Calculated properties

Within r²SCAN, NaTl-type LiZn (Fd-3m) (remark: metallic, and in good metals electrons carry most of the heat) is found to have a B/G ratio of 1.61, a longitudinal speed of sound of 4.53 km/s, a transverse speed of sound of 2.64 km/s, a v<sub>m</sub> of 2.93 km/s, a T<sub>D</sub> of 361 K and a minimum lattice contribution to the thermal conductivity of 0.93 W m-1 K-1.
Within r²SCAN, CoNi<sub>3</sub>Zr<sub>4</sub> (Pmm2) (remark: metallic, and in good metals electrons carry most of the heat) is found to have a B/G ratio of 4.15, a longitudinal speed of sound of 4.99 km/s, a transverse speed of sound of 2.13 km/s, a v<sub>m</sub> of 2.41 km/s, a T<sub>D</sub> of 282 K and a minimum lattice contribution to the thermal conductivity of 0.80 W m-1 K-1.
Ag<sub>4</sub>RhZn<sub>5</sub> (P4/mmm) was studied in r²SCAN (remark: metallic, and in good metals electrons carry most of the heat), where its B/G ratio equals 2.94, its longitudinal speed of sound equals 4.23 km/s, its transverse speed of sound equals 2.04 km/s, its v<sub>m</sub> equals 2.30 km/s, its T<sub>D</sub> equals 277 K and its minimum lattice contribution to the thermal conductivity equals 0.76 W m-1 K-1.
O<sub>8</sub>SnTiZr<sub>2</sub> (P2) was studied in r²SCAN, where its B/G ratio equals 2.51, its longitudinal speed of sound equals 7.18 km/s, its transverse speed of sound equals 3.66 km/s, its v<sub>m</sub> equals 4.10 km/s, its T<sub>D</sub> equals 537 K and its minimum lattice contribution to the thermal conductivity equals 1.6 W m-1 K-1.
Within r²SCAN, Nb5B2P (I4/mcm) (remark: metallic, and in good metals electrons carry most of the heat) is found to have a B/G ratio of 1.43, a longitudinal speed of sound of 7.73 km/s, a transverse speed of sound of 4.65 km/s, a v<sub>m</sub> of 5.14 km/s, a T<sub>D</sub> of 637 K and a minimum lattice contribution to the thermal conductivity of 1.6 W m-1 K-1.
Cl<sub>5</sub>K<sub>2</sub>ORe (Pnma) was studied in r2SCAN+rVV10, where its B/G ratio equals 1.81, its longitudinal speed of sound equals 3.10 km/s, its transverse speed of sound equals 1.75 km/s, its v<sub>m</sub> equals 1.94 km/s, its T<sub>D</sub> equals 201 K and its minimum lattice contribution to the thermal conductivity equals 0.44 W m-1 K-1.
Al<sub>2</sub>HfTi<sub>2</sub> (P4/mbm) was studied in r²SCAN (remark: metallic, and in good metals electrons carry most of the heat), where its B/G ratio equals 1.33, its longitudinal speed of sound equals 6.08 km/s, its transverse speed of sound equals 3.72 km/s, its v<sub>m</sub> equals 4.11 km/s, its T<sub>D</sub> equals 469 K and its minimum lattice contribution to the thermal conductivity equals 1.1 W m-1 K-1.
BaCaCuSr<sub>2</sub> (P4/mmm) was studied in r²SCAN (remark: metallic, and in good metals electrons carry most of the heat), where its B/G ratio equals 1.77, its longitudinal speed of sound equals 3.14 km/s, its transverse speed of sound equals 1.78 km/s, its v<sub>m</sub> equals 1.98 km/s, its T<sub>D</sub> equals 166 K and its minimum lattice contribution to the thermal conductivity equals 0.29 W m-1 K-1.
Cr<sub>2</sub>MnO<sub>6</sub>Zn (R3) was studied in r2SCAN+U, where its B/G ratio equals 2.14, its longitudinal speed of sound equals 8.08 km/s, its transverse speed of sound equals 4.34 km/s, its v<sub>m</sub> equals 4.84 km/s, its T<sub>D</sub> equals 675 K and its minimum lattice contribution to the thermal conductivity equals 2.0 W m-1 K-1.
Al<sub>3</sub>PdRh<sub>2</sub>Zr<sub>3</sub> (P-62m) was studied in r²SCAN (remark: metallic, and in good metals electrons carry most of the heat), where its B/G ratio equals 2.65, its longitudinal speed of sound equals 5.73 km/s, its transverse speed of sound equals 2.87 km/s, its v<sub>m</sub> equals 3.22 km/s, its T<sub>D</sub> equals 370 K and its minimum lattice contribution to the thermal conductivity equals 0.95 W m-1 K-1.
MoFeSr3O7 (I4mm, #107) was studied in r2SCAN+U, where its B/G ratio equals 1.96, its longitudinal speed of sound equals 6.34 km/s, its transverse speed of sound equals 3.49 km/s, its v<sub>m</sub> equals 3.89 km/s, its T<sub>D</sub> equals 487 K and its minimum lattice contribution to the thermal conductivity equals 1.3 W m-1 K-1.
C<sub>4</sub>H<sub>20</sub>N<sub>4</sub>O<sub>6</sub>P<sub>2</sub>Zn (P2<sub>1</sub>/c) was studied in r2SCAN+rVV10, where its B/G ratio equals 3.26, its longitudinal speed of sound equals 4.67 km/s, its transverse speed of sound equals 2.18 km/s, its v<sub>m</sub> equals 2.45 km/s, its T<sub>D</sub> equals 365 K and its minimum lattice contribution to the thermal conductivity equals 1.3 W m-1 K-1.
Al<sub>5</sub>CuPd<sub>4</sub> (P4/mmm) was studied in r²SCAN (remark: metallic, and in good metals electrons carry most of the heat), where its B/G ratio equals 2.69, its longitudinal speed of sound equals 5.75 km/s, its transverse speed of sound equals 2.86 km/s, its v<sub>m</sub> equals 3.21 km/s, its T<sub>D</sub> equals 397 K and its minimum lattice contribution to the thermal conductivity equals 1.1 W m-1 K-1.
LaGeSbO6 (P312) was studied in r²SCAN, where its B/G ratio equals 2.40, its longitudinal speed of sound equals 6.33 km/s, its transverse speed of sound equals 3.28 km/s, its v<sub>m</sub> equals 3.67 km/s, its T<sub>D</sub> equals 461 K and its minimum lattice contribution to the thermal conductivity equals 1.3 W m-1 K-1.
Nb2MoRu (P4/mmm) was studied in r²SCAN (remark: metallic, and in good metals electrons carry most of the heat), where its B/G ratio equals 2.38, its longitudinal speed of sound equals 6.17 km/s, its transverse speed of sound equals 3.20 km/s, its v<sub>m</sub> equals 3.58 km/s, its T<sub>D</sub> equals 421 K and its minimum lattice contribution to the thermal conductivity equals 1.1 W m-1 K-1.
BiRhY (P-62m) was studied in r²SCAN (remark: metallic, and in good metals electrons carry most of the heat), where its B/G ratio equals 2.37, its longitudinal speed of sound equals 4.06 km/s, its transverse speed of sound equals 2.11 km/s, its v<sub>m</sub> equals 2.36 km/s, its T<sub>D</sub> equals 250 K and its minimum lattice contribution to the thermal conductivity equals 0.58 W m-1 K-1.
Ga<sub>2</sub>InTi<sub>9</sub> (P4/mmm) was studied in r²SCAN (remark: metallic, and in good metals electrons carry most of the heat), where its B/G ratio equals 1.77, its longitudinal speed of sound equals 5.87 km/s, its transverse speed of sound equals 3.33 km/s, its v<sub>m</sub> equals 3.70 km/s, its T<sub>D</sub> equals 430 K and its minimum lattice contribution to the thermal conductivity equals 1.1 W m-1 K-1.
Within r2SCAN+U+rVV10, V(BF4)2 (C2/m) is found to have a B/G ratio of 1.90, a longitudinal speed of sound of 3.52 km/s, a transverse speed of sound of 1.96 km/s, a v<sub>m</sub> of 2.18 km/s, a T<sub>D</sub> of 288 K and a minimum lattice contribution to the thermal conductivity of 0.81 W m-1 K-1.
Within r2SCAN+U, MoNbO<sub>6</sub>Sr<sub>2</sub> (C2/m) is found to have a B/G ratio of 2.48, a longitudinal speed of sound of 6.69 km/s, a transverse speed of sound of 3.42 km/s, a v<sub>m</sub> of 3.84 km/s, a T<sub>D</sub> of 484 K and a minimum lattice contribution to the thermal conductivity of 1.4 W m-1 K-1.
Within r²SCAN, AlPdPt<sub>6</sub> (P4/mmm) (remark: metallic, and in good metals electrons carry most of the heat) is found to have a B/G ratio of 3.48, a longitudinal speed of sound of 4.35 km/s, a transverse speed of sound of 1.98 km/s, a v<sub>m</sub> of 2.24 km/s, a T<sub>D</sub> of 270 K and a minimum lattice contribution to the thermal conductivity of 0.76 W m-1 K-1.
MgCo4P2 (P42/mnm) was studied in r²SCAN (remark: metallic, and in good metals electrons carry most of the heat), where its B/G ratio equals 2.28, its longitudinal speed of sound equals 6.56 km/s, its transverse speed of sound equals 3.45 km/s, its v<sub>m</sub> equals 3.86 km/s, its T<sub>D</sub> equals 505 K and its minimum lattice contribution to the thermal conductivity equals 1.5 W m-1 K-1.
As<sub>4</sub>HfNi<sub>4</sub>TiZr (Pm) was studied in r²SCAN (remark: metallic, and in good metals electrons carry most of the heat), where its B/G ratio equals 2.13, its longitudinal speed of sound equals 5.38 km/s, its transverse speed of sound equals 2.89 km/s, its v<sub>m</sub> equals 3.23 km/s, its T<sub>D</sub> equals 385 K and its minimum lattice contribution to the thermal conductivity equals 1.0 W m-1 K-1.
Within r²SCAN, Hf<sub>2</sub>La<sub>2</sub>O<sub>5</sub>Se<sub>2</sub> (I4/mmm) is found to have a B/G ratio of 2.07, a longitudinal speed of sound of 5.11 km/s, a transverse speed of sound of 2.77 km/s, a v<sub>m</sub> of 3.09 km/s, a T<sub>D</sub> of 347 K and a minimum lattice contribution to the thermal conductivity of 0.84 W m-1 K-1.
Within r²SCAN, Al8O5(BO4)(BO3)3 (C2/m) is found to have a B/G ratio of 1.68, a longitudinal speed of sound of 9.80 km/s, a transverse speed of sound of 5.65 km/s, a v<sub>m</sub> of 6.27 km/s, a T<sub>D</sub> of 860 K and a minimum lattice contribution to the thermal conductivity of 2.5 W m-1 K-1.